Calculated properties

AlMe2Cl adsorbed on bare amorphous InGaZnO4, coverage 0.86 per nm², reacted: split into AlCH3Cl (on O) and CH3 (on O), 1 Al-C bond opened | r²SCAN+rVV10 (remark: not checked against measurements; one small patch, and a learned potential made the glass; counts from the monomer, though the vapour can be largely dimers; other products may be lower) | reactive adsorption energy from the gas (negative if exothermic): -3.76 eV